rock-salt CdS (Fm-3m), interstitial Ag by r2SCAN meta-GGA -> relaxation volume of one Ag interstitial 28.8 Å^3, ΔM_tot of the cell on adding one Ag atom 0.00 μB